Computed values

* monoclinic hafnium dioxide [P2_1/c, monoclinic], silicon–titanium complex (Si_Hf–Ti_Hf), charge +1, spin 1/2, about C1 symmetry, nucleus: O with 3 Hf at 2.04 to 2.14 Å, 4.8 Å from the atom with the most spin: r²SCAN on HSE06 geometries (remark: a lower, rearranged state exists) ¹⁷O quadrupole coupling constant 0.40 MHz, atomic spin population (Voronoi partitioning) 0.033 electrons